DFT results

gas-phase reaction MgI → Mg + I by PBE0-D3(BJ) => d(Mg-I) to the leaving ligand in the reactant 2.589 Å, overall Wiberg-Mayer bond order between the leaving ligand and the rest of the complex 0.46, relaxed stretching force constant of the bond being broken 114 N/m, total Bader charge of the departing ligand in the reactant complex -0.82 e, electronic dissociation energy to unrelaxed fragments 228 kJ/mol